DD-PBE0 on HSE06 geometries predicts that a defect pair of Al-site Ge and Al-site Ca ($\mathrm{Ge_{Al}}$–$\mathrm{Ca_{Al}}$) in 2H-aluminium nitride (charge -1, spin 1/2, about C1 symmetry, nucleus: Ca with 5 N at 2.19 to 2.96 Å, part of the defect, 3.28 Å from the atom with the most spin) (remark: this charge is never the stable one) has a quadrupole coupling constant e²qQ/h of ⁴³Ca of -1.22 MHz and a spin-up minus spin-down electron count in the atom's Voronoi cell of 0.001 electrons.
HSE06 predicts that a defect pair of Al-site Hf and Al-site Ca ($\mathrm{Hf_{Al}}$–$\mathrm{Ca_{Al}}$) in sapphire (aluminum(III) oxide) (charge +1, spin 1/2, about C1 symmetry, nucleus: Ca with 6 O at 2.06 to 2.41 Å, part of the defect, 4.07 Å from the atom with the most spin) has a quadrupole coupling constant e²qQ/h of ⁴³Ca of -5.89 MHz, a quadrupole asymmetry parameter of 0.56, a spin-up minus spin-down electron count in the atom's Voronoi cell of 0.016 electrons, a s contribution to the site's PAW-sphere spin magnetisation of 0.003 electrons, a local p-channel spin population (PAW-sphere projection) of 0.006 electrons and a N$_{d}$↑ − N$_{d}$↓ in the atom's PAW sphere of 0.010 electrons.
r2SCAN on HSE06 geometries predicts that a defect pair of an O-site vacancy and Zr-site Ca ($\mathrm{V_{O}}$–$\mathrm{Ca_{Zr}}$) in baddeleyite (zirconium(IV) oxide) (charge -1, spin 1/2, on the O site with 3 Zr at a mean 2.09 Å, about C1 symmetry, nucleus: Ca with 6 O at 2.19 to 2.36 Å, part of the defect, 4.06 Å from the atom with the most spin) has a quadrupole coupling constant e²qQ/h of ⁴³Ca of -4.87 MHz and a spin-up minus spin-down electron count in the atom's Voronoi cell of 0.106 electrons.
PBEsol on HSE06 geometries gives a defect pair of Ga-site Fe and Ga-site Ca ($\mathrm{Fe_{Ga}}$–$\mathrm{Ca_{Ga}}$) in alpha-gallium mononitride (charge 0, spin 2, about Cs symmetry, nucleus: Ca with 4 N at 2.21 to 2.28 Å, part of the defect, 3.15 Å from the atom with the most spin) a quadrupole coupling constant e²qQ/h of ⁴³Ca of -1.55 MHz and a spin-up minus spin-down electron count in the atom's Voronoi cell of 0.006 electrons.